Cs4TlI4Cl (space group I4) by LDA (remark: doubtful: it includes the strain energy of another functional's geometry) => ΔE_mix vs. I4 Cs4TlCl5 and I4 Cs4TlI5 4.554 meV per atom
TlCs4I3Cl2 (space group P1, no. 1) by r2SCAN+SOC => ΔE_mix vs. I4 Cs4TlCl5 and I4 Cs4TlI5 14.20 meV per atom